Simulation summary

Within r2SCAN on HSE06 geometries, a Ge–vacancy defect pair (Ge(Ga)–Vac(Ga)) in wurtzite gallium nitride (charge +1, spin 3/2, about C1 symmetry, nucleus: Ga with 4 N at 1.93 to 1.94 Å, 3.89 Å from the atom with the most spin, mean of 3 alike) (remark: the ground state is unsure) is found to have an e²qQ/h for ⁶⁹Ga of 10.7 MHz and a spin density integrated over the atom's Voronoi cell of -0.006 electrons.
Within PBE0-D3(BJ)//ωB97X-D3(BJ), the gas-phase dissociative ionization e⁻ + BMe(OMe)2 → BMe(OMe)⁺ + OCH3 + 2 e⁻ (remark: not checked against measurements) is found to have a thermodynamic threshold energy at 0 K of 11.28 eV.
Within HSE06-D3(BJ)//r2SCAN+rVV10, the etch step (*Ge)2GeCl2 + Cl2(g) → (*Ge)GeCl3 + *GeCl (Cl2 breaking the Ge-Ge back bond; once the site has reacted with 1 Cl2) on (100)-(2×1) Si₀.₅Ge₀.₅ with one Cl on each dimer atom (at a site where one Ge atom starts bonded to Cl at 2.14, Cl at 2.25, Ge at 2.43, Ge at 2.53 Å, 1.22 nm² cell) (remark: r2SCAN+rVV10 missed its lab check on barriers; a lower path may exist; includes the strain of a crowded layer; one random arrangement of the alloy) is found to have an energy barrier from the adsorbed state of 0.52 eV, an ETS relative to the separated reactants of 0.32 eV, a reverse reaction barrier of 2.60 eV and an overall activation energy, taken as the largest climb from any state to a later one of 0.52 eV.
the reaction Si3H8* → SiH3SiH2SiH2* + H* on Si-terminated ZrSi2(021) (axes c < a < b) was studied in harmonic transition-state theory on optB88-vdW//rev-vdW-DF2 (remark: the same calculation in rev-vdW-DF2 missed its lab check on barriers), where its log10 of the reverse rate constant in s⁻¹ at 300 °C, per site at unit coverages equals 0.1 and its log10 of the reactive sticking coefficient at 300 °C equals -0.2.